Simulation summary

At the GGA-PBE level, Nb6C2N (P312) shows a N(E) within ~0.4 eV of EF of 0.424 states/eV per atom and an energy relative to the composition-weighted average of Nb2N and Nb2C in their P-31m forms of -12.03 meV atom⁻¹. According to GGA-PBE, the neutral carbon vacancy (site 2 of 6) in TaSiC2 (P3m1) (supercell of 36 atoms) has a N(E) within ~0.4 eV of EF of 0.278 states/eV per atom. According to DFT-LDA, the neutral tungsten vacancy (next to 8 Ge and 2 Si) in WGeSi (Cm) (supercell of 36 atoms) has a N(E) within ~0.4 eV of EF of 0.193 states/eV per atom. At the r2SCAN+rVV10 level, arsenic substituting for sulfur (next to 3 Zr) in ZrMoS4 (P-6m2) (doped with 6.25% arsenic) shows a N(E) within ~0.4 eV of EF of 0.223 states/eV per atom.